## LuCo2 [I4_1/amd, No. 141]
r2SCAN results
density: 11.05 g/cm³
energy above competing phases: -26 meV/atom
cohesive energy: 4.80 eV/atom
states at Fermi level: 1.11 per eV per atom